Calculated properties

Q: What does r2SCAN shifted to the HSE06 gap give for clinopyroxene-type LiVO3?
A: The refractive index (589 nm, 5° from c) is 1.97, the index of refraction for b-polarized light (589 nm) is 2.11 and the 589 nm index of refraction with vibration direction approximately normal to (100) is 2.13.

Q: What does r2SCAN+rVV10 shifted to the HSE06 gap give for C8H18BrLiN2O4 (Fdd2)?
A: The refractive index along the a axis at 589 nm is 1.60, the index of refraction for b-polarized light (589 nm) is 1.60 and the n_c(589 nm) is 1.57.

Q: What does r2SCAN shifted to the HSE06 gap give for Al9Si2O16(BO3) (Cm)?
A: The refractive index at 589 nm for light polarized at 40° to a is 1.61, the refractive index (589 nm, 42° from c) is 1.62 and the index of refraction for b-polarized light (589 nm) is 1.62.

Task: estimate the r2SCAN+rVV10 shifted to the HSE06 gap result for Rb2Ce2NpS6 (C2/m).
Answer: refractive index at 589 nm normal to the ab plane 1.96, refractive index along the a axis at 589 nm 2.49 and index of refraction for b-polarized light (589 nm) 2.49

Q: What does r2SCAN+U shifted to the HSE06 gap give for Ca2NiNb2O8 (C2/c)?
A: The refractive index at 589 nm for light polarized at 19° to a is 2.12, the index of refraction for b-polarized light (589 nm) is 2.14 and the refractive index (589 nm, 20° from c) is 2.17.

Q: What does r2SCAN shifted to the HSE06 gap give for RbCO2N4 (C2/c)?
A: The n_c(589 nm) is 1.56, the index of refraction for b-polarized light (589 nm) is 1.93 and the refractive index along a* (λ = 589 nm) is 2.44.

Q: What does r2SCAN shifted to the HSE06 gap + SOC give for TlTaSe3 (Pnma)?
A: The refractive index along the a axis at 589 nm is 3.80, the index of refraction for b-polarized light (589 nm) is 3.01 and the n_c(589 nm) is 4.08.

Q: What does r2SCAN+U+rVV10 shifted to the HSE06 gap give for Cs2FeBr4 (P-1)?
A: The principal refractive index at 589 nm (26° from b) is 1.76, the refractive index (589 nm, 27° from c) is 1.77 and the 589 nm index of refraction with vibration direction approximately normal to (100) is 1.77.

Task: estimate the r2SCAN+rVV10 shifted to the HSE06 gap result for C15H21BrO2 (P2_1).
Answer: index of refraction for b-polarized light (589 nm) 1.72, 589 nm index of refraction with vibration direction approximately normal to (100) 1.74 and refractive index (589 nm, 6° from c) 1.79

Task: estimate the r2SCAN shifted to the HSE06 gap result for Y2AgF7 (R-3m).
Answer: ordinary-ray index of refraction at a wavelength of 589 nm 1.54 and n_c(589 nm) 1.56

Q: What does r2SCAN shifted to the HSE06 gap give for CsGa(SO4)2 (P-3)?
A: The ordinary-ray index of refraction at a wavelength of 589 nm is 1.60 and the n_c(589 nm) is 1.61.

Q: What does r2SCAN+rVV10 shifted to the HSE06 gap give for C32H16Cl2N8Sn (P-1)?
A: The refractive index (589 nm, 55° from c) is 0.00, the principal refractive index at 589 nm (33° from b) is 0.38 and the refractive index at 589 nm for light polarized at 32° to a is 1.62.